Compound  Case  Theory  Remark  Indium-115 quadrupolar coupling C_Q [MHz]  Asymmetry parameter η of the electric field gradient tensor
reduced-density amorphous InGaZnO$_{4}$ (ρ = 4.75 g cm⁻³)  In atom (with a share of the trapped electrons; neighbours O at 2.15, 2.22 and 2.36 Å; nearest metal Zn at 2.72 Å; 3.9 Å from the defect) at interstitial H (charge -1; as a hydroxyl; nearest metals Zn at 2.5 Å, Zn at 2.5 Å, Zn at 3.2 Å, Ga at 3.6 Å and In at 3.6 Å)  r2SCAN meta-GGA  such values missed their lab check, which had only other elements; a learned potential made the glass; metals trap two of the electrons, and in HSE06 such forms are almost never as stable as charge +1  -357  0.52